Computed values

| Crystal | System | Method | Remark | Result |
|---|---|---|---|---|
| tungsten replacing one silicon atom in the topmost atomic plane of the cobalt/silicon-terminated (110) surface of CoSi2 | W relaxes off the site | BEEF-vdW on rescaled rev-vdW-DF2 geometries | the same calculation in rev-vdW-DF2 missed its lab check on pure metals | substitutional formation energy E_form (W supplied by solid tungsten, Si removed to solid silicon) 1.71 eV; energy change on moving the impurity to this site from an equivalent site 3.8 Å below the surface 0.62 eV |
| single O_Si defect 2.5 Å beneath the Si-terminated t-WSi2(112) surface | - | BEEF-vdW on rescaled rev-vdW-DF2 geometries | the same calculation in rev-vdW-DF2 missed its lab check on pure metals; metastable, as a structure with a displaced host atom lies over 1 eV lower | E_sub (O from H2O(g) − H2(g), Si to Si(s)) 3.28 eV; energy change on moving the impurity to this site from an equivalent site 4.4 Å below the surface -0.30 eV |
| W in place of one Mo atom 0.1 Å below the Mo/Si-terminated tetragonal MoSi2(110) surface | - | rev-vdW-DF2 | this method missed its lab check on pure metals | substitutional formation energy E_form (W supplied by solid tungsten, Mo removed to solid molybdenum) 0.62 eV; energy change on moving the impurity to this site from an equivalent site 4.6 Å below the surface 0.19 eV |
| substitutional Mg at the Al site 2.1 Å below the Al/Co-terminated CoAl(110) surface | - | RPBE on rescaled rev-vdW-DF2 geometries | the same calculation in rev-vdW-DF2 missed its lab check on pure metals | substitutional formation energy E_form (Mg supplied by solid magnesium, Al removed to solid aluminum) 1.61 eV; energy change on moving the impurity to this site from an equivalent site 4.1 Å below the surface 0.13 eV |
| Al/Ir-terminated IrAl(110) with one outermost Al atom replaced by Hf | - | BEEF-vdW on rescaled rev-vdW-DF2 geometries | the same calculation in rev-vdW-DF2 missed its lab check on pure metals | substitutional formation energy E_form (Hf supplied by solid hafnium, Al removed to solid aluminum) -0.33 eV; energy change on moving the impurity to this site from an equivalent site 4.4 Å below the surface -0.65 eV |
| Si-terminated C54-TiSi2(111) slab with one Hf-for-Si substitution in its top atomic layer | axes a < b < c, Hf relaxes off the site | RPBE on rescaled rev-vdW-DF2 geometries | the same calculation in rev-vdW-DF2 missed its lab check on pure metals; the clean surface is partly reconstructed | substitutional formation energy E_form (Hf supplied by solid hafnium, Si removed to solid silicon) 1.08 eV; energy change on moving the impurity to this site from an equivalent site 4.4 Å below the surface -0.13 eV |
| substitutional B on the Ni site 0.7 Å below the Ni-terminated δ-Ni2Si(100) surface | axes b < a < c | rev-vdW-DF2 | this method missed its lab check on pure metals; the clean slab may be magnetic | formation energy of substitutional B on the Ni site relative to BH3(g) − 3/2 H2(g) and ferromagnetic Ni(s) 0.07 eV |
| Ni_Si defect 5.4 Å beneath the Sc-terminated (010) surface of ScSi | axes c < a < b | RPBE on rescaled rev-vdW-DF2 geometries | the same calculation in rev-vdW-DF2 missed its lab check on pure metals; run without spin, though it may be magnetic | ΔE_subst with ferromagnetic Ni(s) as source and Si(s) as sink 0.72 eV |
| Cl in place of one Ti atom 1.3 Å below the Al-terminated Al3Ti(110) surface | Cl relaxes off the site | BEEF-vdW on rescaled rev-vdW-DF2 geometries | the same calculation in rev-vdW-DF2 missed its lab check on pure metals; metastable, as the impurity lies lower away from the site | ΔE for host + HCl(g) → host with Cl replacing one Ti + ½ H2(g) + Ti(s) 1.69 eV; energy change on moving the impurity to this site from an equivalent site 4.0 Å below the surface -1.62 eV |
| Pd(111) with one Pd atom 2.3 Å below the surface replaced by S | S relaxes off the site | rev-vdW-DF2 | this method missed its lab check on pure metals | E_sub (S from H2S(g) − H2(g), Pd to Pd(s)) -0.24 eV; energy change on moving the impurity to this site from an equivalent site 4.5 Å below the surface -0.18 eV |
| single Sb_Rh defect on a site 2.2 Å under the stepped (211) surface of Rh | - | rev-vdW-DF2 | this method missed its lab check on pure metals | energy change on replacing one rhodium atom with antimony drawn from gaseous SbH3 less 3/2 H2, the removed atom going to solid rhodium -1.98 eV; energy change on moving the impurity to this site from an equivalent site 4.5 Å below the surface -0.39 eV |
| Bi on Ti's site in amorphous Ti42C17N41 | mean over sites | r²SCAN | not checked against measurements; a learned potential made the glass | substitution energy with bulk Bi and bulk Ti as reference states 7.12 eV |